First-principles data

DFT (r2SCAN) predicts that LaYW$_2$C$_3$ (lanthanum yttrium tungsten carbide) in Cm, no. 8 has a volume of 15.7 Å³ per atom.
DFT (r2SCAN) predicts that ZrNi$_2$Si$_2$ (zirconium nickel silicide) in P4/nmm, no. 129 has a permittivity at 633 nm (ε1) of 7.5 and a permittivity at 633 nm (ε2) of 20.
r2SCAN+rVV10 predicts that C14H18N12O8Zn in P-1 has an elastic constant (C24) of 0.1 GPa, an elastic constant (C25) of -5.0 GPa, an elastic constant (C26) of -15.0 GPa, an elastic constant (C34) of -1.6 GPa, an elastic constant (C35) of 1.6 GPa and an elastic constant (C36) of 0.1 GPa.
DFT (r2SCAN) predicts that HfTiCSe in P6$_3$mc, no. 186 has a states at Fermi level with spin-orbit coupling of 0.23 per eV per atom.